- Sc7Au2Te2 in Imm2, No. 44: DFT-r2SCAN wavelength (dip in reflectance) 470 nm, reflectance (dip in reflectance) 34 %
- Fr3Os2O8 in R-3m, No. 166: DFT-r2SCAN magnetisation 0.12 T, spin polarisation at Fermi level 100 %
- ScMoO4Cl in C2/m: DFT-r2SCAN volume 18.9 Å³/atom
- Ag2TiSnS4 in Pmn21: DFT-r2SCAN hole mass (along a) 0.64 m_e, hole mass (along b) 2.1 m_e, hole mass (along c) 9.0 m_e